First-principles data

Task: estimate the r2SCAN+rVV10 result for P63/mmc C(0001) on I41/amd TiO2(101) (remark: this method failed a lab check: work of separation).
Answer: W_sep 0.329 J/m^2

Q: What does r2SCAN+rVV10 with HSE06 band edges give for P42/mnm MgF2(100) on Fm-3m PbS(100)?
A: The valence band offset of the film with respect to the substrate is -7.10 eV and the conduction band offset of the film with respect to the substrate is 2.09 eV.

Q: What does r2SCAN+rVV10 give for α-Pt2Si(112) on rhombohedral MoS2(0001)?
A: The shortest interatomic distance across the interface is 2.44 Å and the interface dipole (ID) is 0.424 eV.

Q: What does HSE06 with r2SCAN's spin-orbit shift give for monolayer MoSe2 stacked on monolayer MoSi2N4?
A: The theoretical Eg(bottom layer) is 2.40 eV and the theoretical Eg(top layer) is 1.79 eV.

Q: What does r2SCAN+rVV10 with HSE06 band edges give for a film of orthorhombic Sr3P4(110) on tetragonal BaCu2O2(001)?
A: The valence band offset of the film with respect to the substrate is 1.00 eV and the conduction band offset of the film with respect to the substrate is -0.0818 eV.

Q: What does r2SCAN+rVV10 give for fcc Al(110) on anti-Ruddlesden–Popper Ca4Bi2O(001), lattice match 2 (remark: this method failed a lab check: work of separation)?
A: The W_sep is 0.760 J/m^2.

Q: What does r2SCAN+rVV10 with HSE06 band edges give for Im-3m Na(110) on R-3m CaGa2As2(11-20) (remark: this method failed a lab check: a barrier's change between two metals on one substrate)?
A: The barrier height ΦBn is 0.802 eV and the barrier height ΦBp is -0.399 eV.

Task: estimate the r2SCAN+rVV10 result for bilayer CaCl2(H2O)2.
Answer: work of separation W_sep 0.338 J/m^2, shear stiffness 18.3 GPa/nm and interlayer gap between outermost atomic planes 0.890 Å

Q: What does r2SCAN+rVV10 with HSE06 band edges give for a rhombohedral Sb(0001)/cubic Si(100) stack, lattice match 4 (remark: this method failed a lab check: a barrier's change between two metals on one substrate)?
A: The barrier height ΦBn is 0.420 eV and the barrier height ΦBp is 0.695 eV.
Experimentally, Sb on Si has a Schottky barrier for electrons of 0.3 eV (100 to 200 K, n-type, polycrystalline contact, (111) and (100) faces, C-V) and a Schottky barrier for holes of 0.73 eV (p-type, polycrystalline contact).

Q: What does r2SCAN with HSE06 band edges give for the amorphous SiO2–PdTc interface (remark: a learned potential made the glass; doubtful)?
A: The barrier height ΦBp is 4.70 eV.

Task: estimate the r2SCAN+rVV10 with HSE06 band edges result for a trigonal Ag2F(10-10)/orthorhombic CaZrO3(010) stack (remark: this method failed a lab check: a barrier's change between two metals on one substrate).
Answer: barrier height ΦBn 3.62 eV and barrier height ΦBp 2.01 eV

Task: estimate the HSE06 with spin-orbit coupling where it matters, over all directions result for Sr3Ga2O6 (R3) (carriers: electrons).
Answer: effective mass of electrons 0.42 m0